DFT-r2SCAN run on MgGa2SnAs4 (space group I-42m) finished: powder d = 101 pm/V, largest d with pump and harmonic polarised alike = 139 pm/V, Miller ratio = 0.101 pm/V
DFT-r2SCAN run on Nd2(C3H2O6)3·6H2O (space group R32) finished: powder d = 0.72 pm/V, largest d with pump and harmonic polarised alike = 1.04 pm/V, Miller ratio = 0.281 pm/V
DFT-r2SCAN run on AgZn2InTe4 (space group I-42m) finished: powder d = 78.7 pm/V, largest d with pump and harmonic polarised alike = 108 pm/V, Miller ratio = 0.173 pm/V
DFT-r2SCAN run on ordered CuBSe0.5S1.5 (space group C2) finished: powder d = 8.80 pm/V, largest d with pump and harmonic polarised alike = 14.4 pm/V, Miller ratio = 0.025 pm/V
DFT-r2SCAN run on ordered In0.5Al0.5P (space group I-42d) finished: powder d = 30.3 pm/V, largest d with pump and harmonic polarised alike = 41.5 pm/V, Miller ratio = 0.075 pm/V
DFT-r2SCAN run on K3B6O10Cl (space group R3m) finished: powder d = 0.75 pm/V, largest d with pump and harmonic polarised alike = 1.06 pm/V, Miller ratio = 0.266 pm/V
DFT-r2SCAN run on Ba2Ag2TeSeF2 (space group P4mm) finished: powder d = 3.14 pm/V, largest d with pump and harmonic polarised alike = 3.73 pm/V, Miller ratio = 0.038 pm/V
DFT-r2SCAN run on chalcopyrite CdSiAs2 finished: powder d = 110 pm/V, largest d with pump and harmonic polarised alike = 150 pm/V, Miller ratio = 0.097 pm/V
DFT-r2SCAN run on YAgTeSe (space group P2_1) finished: powder d = 26.1 pm/V, largest d with pump and harmonic polarised alike = 51.5 pm/V, Miller ratio = 0.052 pm/V
DFT-r2SCAN run on ordered Cd0.75Zn0.25Se (space group P-43m) finished: powder d = 25.6 pm/V, largest d with pump and harmonic polarised alike = 34.9 pm/V, refractive index = 2.555, Miller ratio = 0.152 pm/V
DFT-r2SCAN run on BiGaTe (space group Cm) finished: powder d = 39.9 pm/V, largest d with pump and harmonic polarised alike = 63.6 pm/V, Miller ratio = 0.059 pm/V
DFT-r2SCAN run on Ca4Hf4O11 (space group Pm) finished: powder d = 14.5 pm/V, largest d with pump and harmonic polarised alike = 20.6 pm/V, Miller ratio = 0.197 pm/V
DFT-r2SCAN run on keatite (SiO2) (space group P4_32_12) finished: powder d = 0.00 pm/V, largest d with pump and harmonic polarised alike = 0.00 pm/V
DFT-r2SCAN run on Ag2AlBS4 (space group I-4) finished: powder d = 6.25 pm/V, largest d with pump and harmonic polarised alike = 8.54 pm/V, Miller ratio = 0.048 pm/V
DFT-r2SCAN run on alpha-ZnCl2 finished: powder d = 1.47 pm/V, largest d with pump and harmonic polarised alike = 2.01 pm/V, Miller ratio = 0.184 pm/V
DFT-r2SCAN run on La2Mo2O9 (space group P1) finished: powder d = 2.29 pm/V, largest d with pump and harmonic polarised alike = 4.32 pm/V, Miller ratio = 0.060 pm/V
DFT-r2SCAN run on stillwellite-type LaSiBO5 (space group P3_1) finished: powder d = 0.67 pm/V, largest d with pump and harmonic polarised alike = 0.97 pm/V, Miller ratio = 0.057 pm/V
DFT-r2SCAN run on BaAgAuGeS4 (space group C2) finished: powder d = 18.4 pm/V, largest d with pump and harmonic polarised alike = 33.0 pm/V, Miller ratio = 0.129 pm/V
r2SCAN+rVV10 run on CdC2O4·3H2O (space group P-1) finished: powder d = 0.00 pm/V, largest d with pump and harmonic polarised alike = 0.00 pm/V
DFT-r2SCAN run on Ca2InAlO5 (space group Cmc2_1) finished: powder d = 0.69 pm/V, largest d with pump and harmonic polarised alike = 0.95 pm/V, Miller ratio = 0.039 pm/V
DFT-r2SCAN run on sulvanite-type Cu3VSe4 finished: powder d = 5.35 pm/V, largest d with pump and harmonic polarised alike = 7.31 pm/V, refractive index = 2.78, Miller ratio = 0.018 pm/V
DFT-r2SCAN run on CIPS (CuInP2S6) (space group Cc) finished: powder d = 5.45 pm/V, largest d with pump and harmonic polarised alike = 8.40 pm/V, Miller ratio = 0.034 pm/V
DFT-r2SCAN run on BeGeN2 (space group I-42d) finished: powder d = 3.35 pm/V, largest d with pump and harmonic polarised alike = 4.58 pm/V, Miller ratio = 0.055 pm/V
DFT-r2SCAN run on La3AgSnS7 (space group P6_3) finished: powder d = 5.87 pm/V, largest d with pump and harmonic polarised alike = 6.60 pm/V, Miller ratio = 0.030 pm/V
DFT-r2SCAN run on HgIn4P4S (space group R3m) finished: powder d = 73.9 pm/V, largest d with pump and harmonic polarised alike = 104 pm/V, Miller ratio = 0.121 pm/V
DFT-r2SCAN run on ordered W0.5Mo0.5O3 (space group R3m) finished: powder d = 32.2 pm/V, largest d with pump and harmonic polarised alike = 43.0 pm/V, Miller ratio = 0.445 pm/V
DFT-r2SCAN run on P2O5 (space group Fdd2) finished: powder d = 0.44 pm/V, largest d with pump and harmonic polarised alike = 0.57 pm/V, Miller ratio = 0.149 pm/V
DFT-r2SCAN run on CaSi6N8 (space group Imm2) finished: powder d = 1.47 pm/V, largest d with pump and harmonic polarised alike = 2.70 pm/V, Miller ratio = 0.042 pm/V
DFT-r2SCAN run on ordered Cd0.2Zn0.8Te (space group P3m1) finished: powder d = 30.1 pm/V, largest d with pump and harmonic polarised alike = 66.6 pm/V, Miller ratio = 0.104 pm/V
DFT-r2SCAN run on Mg2ZnO3 (space group Cc) finished: powder d = 1.68 pm/V, largest d with pump and harmonic polarised alike = 2.46 pm/V, Miller ratio = 0.155 pm/V
DFT-r2SCAN run on RbBi(SCN)4 (space group P2_12_12) finished: powder d = 4.55 pm/V, largest d with pump and harmonic polarised alike = 6.22 pm/V, Miller ratio = 0.174 pm/V
DFT-r2SCAN run on ordered In1.5Ga0.5O3 (space group Cmc2_1) finished: powder d = 1.29 pm/V, largest d with pump and harmonic polarised alike = 2.07 pm/V, Miller ratio = 0.032 pm/V